Simulation summary

## As on Ga's site with added H near the interface of Al2O3 on As-terminated In0.5Ga0.5As(001), 8.3 Å beneath the top (001) surface of In0.5Ga0.5As, As-terminated, in contact with Al2O3, interface 1
TASK results
remark: one site in one model; a metastable level in HSE06; the passivant doesn't stay bonded at the defect; the same calculation in HSE06 missed its lab check
transition level above valence band of In0.5Ga0.5As (+1/0): 0.72 eV